Computed values

Crystal & Space group & Functional & Remark & Harmonic mean of the directional hole effective masses [m0] \\
\hline
orthorhombic In$_4$AlP$_4$Sb & Imm2, orthorhombic & PBEsol & doubtful: the gap is so narrow that the bands may be inverted & 0.106 \\